DFT results

bare tungsten(110), bis(cyclopentadienyl)dimethylhafnium adsorbed on a full inhibitor layer of butylphosphonic acid (bound by BuPO3H2 → PC4H10O3* + ½ H2; 5.4 per nm²), 1.48 nm² cell, gas at 10 Pa by transition-state theory on r²SCAN+rVV10 (remark: not checked against measurements; with estimated vibrations) -> lg θeq for molecular adsorption at 250 °C, with no reactions considered -8.9
a-Al2O3 with a surface OH coverage of 7.2 per nm², MoCl5 adsorbed on a full inhibitor layer of dichlorodimethylsilane (bound by SiMe2Cl2 + H* → SiC2H6Cl* + HCl; 3.6 per nm²), 1.11 nm² cell, gas at 10 Pa by transition-state theory on HSE06-D3(BJ)//r²SCAN+rVV10 (remark: not checked against measurements; one patch of a glass that a learned potential made; the slab has a lower form; with estimated vibrations) -> lg θeq for molecular adsorption at 400 °C, with no reactions considered -8.8
bare ruthenium(0001), bis(cyclopentadienyl)dimethylhafnium adsorbed on a full inhibitor layer of pyridine (bound by pyridine → pyridine*; 2.5 per nm²), less one molecule per cell,, 1.57 nm² cell, gas at 10 Pa by transition-state theory on r²SCAN+rVV10 (remark: not checked against measurements; with estimated vibrations) -> lg θeq for molecular adsorption at 250 °C, with no reactions considered 0.0
a-HfO2 with a surface OH coverage of 6.7 per nm², tetrakis(dimethylamido)titanium adsorbed, 1.19 nm² cell, gas at 10 Pa by transition-state theory on r²SCAN+rVV10 (remark: not checked against measurements; includes a rearrangement of the surface; one patch of a glass that a learned potential made) -> lg θeq for molecular adsorption at 250 °C, with no reactions considered -2.7